Calculations on Lu4O4H3F [#6] with OFR2 (remark: doubtful) yield a me* of 1.48 m0.
Calculations on Sn2HfS3Se3 [#156] with PBEsol+SOC yield a me* of 0.43 m0.